Simulation summary

crystal, system, method, remark, mean energy of the minority-spin Fe d level in the conduction band relative to the VBM [eV], E_min − E_VBM of the minority-spin Fe d level in the conduction band [eV], upper band edge of the Fe d level (minority spin) in the CB above the VB edge [eV], occupation of the minority-spin Fe d state in the CB [%], share on Fe of the minority-spin Fe d level in the conduction band [%]
2H-stacked MoSe₂ (P63/mmc) in which iron substitutes for 4.17% of the molybdenum atoms (impurity density 6.7×10²⁰ cm⁻³), "bulk layered crystal, periodic array of neutral dopants, at the undoped r2SCAN+rVV10 lattice, site symmetry mm2, no spin-orbit coupling", r²SCAN on r²SCAN+rVV10 geometries, "not checked against measurements; another form is close in energy, and other methods may prefer it", 1.54, 1.40, 1.66, 0.0, 49